tetragonal LiTlO₂ (#141)
functional: r2SCAN+rVV10
bulk modulus: 93 GPa

rhombohedral ThMgSbN (#166)
functional: DFT (r2SCAN)
bulk modulus: 76 GPa

rhombohedral Sr₂NCl (#166)
functional: r2SCAN+rVV10
bulk modulus: 56 GPa

monoclinic Ca₂MoTc₂O₁₂ (#15)
functional: DFT (r2SCAN)
bulk modulus: 42 GPa

Fe3Ni (Cmmm)
functional: DFT (r2SCAN)
bulk modulus: 182 GPa

tetragonal W₂NiRu (#139)
functional: DFT (r2SCAN)
bulk modulus: 306 GPa

monoclinic Cu₃Ni₂SbO₆ (#12)
functional: r2SCAN+U
bulk modulus: 148 GPa

orthorhombic ordered CsRbBa₀.₅Sr₀.₅ThO₄ (#28)
functional: DFT (r2SCAN)
bulk modulus: 63 GPa

tetragonal InPS₄ (#82)
functional: DFT (r2SCAN)
bulk modulus: 22 GPa

monoclinic NiPd₃Si₄ (#11)
functional: DFT (r2SCAN)
bulk modulus: 168 GPa

orthorhombic Fe (#47)
functional: DFT (r2SCAN)
bulk modulus: 165 GPa
experiment: Fe (α, Im-3m): bulk modulus 172 GPa (293 K)

cubic ZnNi₆O₈ (#225)
functional: DFT (r2SCAN)
bulk modulus: 177 GPa

orthorhombic Co₂HfSi (#63)
functional: DFT (r2SCAN)
bulk modulus: 175 GPa

Y5Ag2Sb (I4/mcm)
functional: r2SCAN+rVV10
bulk modulus: 65 GPa

orthorhombic Ba₃Zr₂S₇ (#63)
functional: r2SCAN+rVV10
bulk modulus: 60 GPa

rhombohedral Sc₄C₂SBr (#166)
functional: DFT (r2SCAN)
bulk modulus: 106 GPa